Crystal; System; Theory; Remark; Electron-impact ionization rate coefficient (Maxwellian electrons, kT = 2 eV) [m³/s]; Electron-impact ionization rate coefficient (Maxwellian electrons, kT = 3 eV) [m³/s]; Electron-impact ionization rate coefficient (Maxwellian electrons, kT = 5 eV) [m³/s]; Electron-impact ionization rate coefficient (Maxwellian electrons, kT = 10 eV) [m³/s]
gaseous SiMe3I; name: iodotrimethylsilane; binary-encounter-Bethe (BEB) theory on Hartree-Fock orbitals with an ωB97M-V threshold; not checked against measurements; 7.6e-16; 5.2e-15; 3e-14; 1.4e-13
gaseous SeMe(CF3); name: methyl(trifluoromethyl)selenium; binary-encounter-Bethe (BEB) theory on Hartree-Fock orbitals with an ωB97M-V threshold; not checked against measurements; 2.6e-16; 1.9e-15; 1.2e-14; 6.2e-14
gaseous HCOF; name: formyl fluoride; binary-encounter-Bethe (BEB) theory on Hartree-Fock orbitals with an ωB97M-V threshold; not checked against measurements; 1.8e-17; 2.4e-16; 2.3e-15; 1.7e-14
gaseous TaCl2Br; name: bromodichlorotantalum; binary-encounter-Bethe (BEB) theory on Hartree-Fock orbitals with an ωB97M-V threshold; "not checked against measurements; Hartree-Fock's electronic state may differ from DFT's; a ground state's spin is unsure"; 4.6e-16; 3.4e-15; 2.1e-14; 1.1e-13
gaseous MoO2(acac)2; name: bis(acetylacetonato)dioxomolybdenum; binary-encounter-Bethe (BEB) theory on Hartree-Fock orbitals with an ωB97M-V threshold; "not checked against measurements; Hartree-Fock's electronic state may differ from DFT's"; 5.1e-16; 4.3e-15; 3.1e-14; 1.8e-13
gaseous Si(OH)4; name: tetrahydroxysilane; binary-encounter-Bethe (BEB) theory on Hartree-Fock orbitals with an ωB97M-V threshold; "not checked against measurements; its ionization threshold is unsure"; 6.6e-17; 7.8e-16; 7e-15; 4.7e-14
gaseous YBr2; name: yttrium dibromide; binary-encounter-Bethe (BEB) theory on Hartree-Fock orbitals with an ωB97M-V threshold; "not checked against measurements; Hartree-Fock's electronic state may differ from DFT's"; 1.3e-15; 6.6e-15; 3.1e-14; 1.2e-13
gaseous Ti(GeH3)Cl3; name: trichloro(germyl)titanium; binary-encounter-Bethe (BEB) theory on Hartree-Fock orbitals with an ωB97M-V threshold; "not checked against measurements; Hartree-Fock's electronic state may differ from DFT's"; 2.7e-16; 2.7e-15; 2e-14; 1.1e-13
gaseous Mo(NtBu)Cl2; name: (tert-butylimido)dichloromolybdenum; binary-encounter-Bethe (BEB) theory on Hartree-Fock orbitals with an ωB97M-V threshold; "not checked against measurements; Hartree-Fock's electronic state may differ from DFT's"; 4.2e-16; 3.6e-15; 2.6e-14; 1.4e-13
gaseous RhCp(OH2); name: aqua(cyclopentadienyl)rhodium; binary-encounter-Bethe (BEB) theory on Hartree-Fock orbitals with an ωB97M-V threshold; "not checked against measurements; Hartree-Fock's electronic state may differ from DFT's"; 1.9e-15; 9e-15; 4e-14; 1.6e-13
gaseous (CF3)2C=CH2; name: hexafluoroisobutene; binary-encounter-Bethe (BEB) theory on Hartree-Fock orbitals with an ωB97M-V threshold; not checked against measurements; 4.2e-17; 5.1e-16; 5.3e-15; 4.3e-14
gaseous SnMe2(OMe)2; name: dimethoxodimethyltin; binary-encounter-Bethe (BEB) theory on Hartree-Fock orbitals with an ωB97M-V threshold; not checked against measurements; 3e-16; 2.7e-15; 2e-14; 1.1e-13